Simulation summary

orthorhombic Ti2PtNiSi2 (space group Pmc2_1, No. 26), neutral Ti-site vacancy (next to 4 Ni, 2 Pt, 5 Si and 4 Ti), 24-atom cell by DFT-PBE => average outward movement of the atoms coordinating the defect site -0.024 Å, largest host-atom relaxation distance 0.157 Å
rhombohedral Ba2LaTaO6 (space group R-3, No. 148), neutral O-site vacancy, 30-atom cell by DFT-r2SCAN => average outward movement of the atoms coordinating the defect site 0.008 Å, largest host-atom relaxation distance 0.150 Å
FeB-type hafnium monosilicide (space group Pnma, No. 62), neutral Hf-site vacancy, 32-atom cell by DFT-PBE => average outward movement of the atoms coordinating the defect site -0.079 Å, largest host-atom relaxation distance 0.112 Å
rhombohedral Li2ZrMoO6 (space group R3, No. 146), neutral antisite Zr on the Mo sublattice, 40-atom cell by DFT-PBE => average outward movement of the atoms coordinating the defect site 0.152 Å, largest host-atom relaxation distance 0.209 Å
pyrite-type gold diantimonide, neutral antisite Au on the Sb sublattice, 24-atom cell by DFT-PBE => average outward movement of the atoms coordinating the defect site -0.033 Å, largest host-atom relaxation distance 0.254 Å
tetragonal ordered Zr0.5Hf0.5TaN (space group P4mm, No. 99), neutral antisite Ta on the Hf sublattice, 24-atom cell by DFT-PBEsol => average outward movement of the atoms coordinating the defect site -0.043 Å, largest host-atom relaxation distance 0.043 Å
monoclinic InGa2As2Sb (space group Cm, No. 8), neutral In-site vacancy, under -1% of biaxial strain in the (001) plane (on the ordered crystal's own axes), 30-atom cell by DFT-PBEsol => average outward movement of the atoms coordinating the defect site -0.401 Å, largest host-atom relaxation distance 0.572 Å
tetragonal In3P2As (space group I-4m2, No. 119), neutral In-site vacancy (next to 4 P), 30-atom cell by DFT-PBE => average outward movement of the atoms coordinating the defect site -0.171 Å, largest host-atom relaxation distance 0.172 Å